Simulation summary

orthorhombic CaZrS3 (Pnma), (010)-oriented surface, 5.5 Å thick film
functional: DFT (LDA)
remark: doubtful: it includes the strain energy of another functional's geometry
surface energy: 1.14 J/m²

RuCo4 (C2/m), (001) surface, 5.3 Å film
functional: DFT-PBEsol
surface energy: 3.15 J/m²